Computed values

When AlGaAs2(112) [zincblende (110)] covered by sodium chloride (100), coincidence cell 3 is calculated with r²SCAN+rVV10 with HSE06 band edges, the hole barrier from NaCl into AlGaAs2 is -3.84 eV and the electron barrier from AlGaAs2 into NaCl is 1.09 eV.
When LaAsTe(001) covered by calcium sulfide (100) is calculated with r²SCAN+rVV10 with HSE06 band edges, the hole barrier from CaS into LaAsTe is -2.02 eV and the electron barrier from LaAsTe into CaS is 0.920 eV.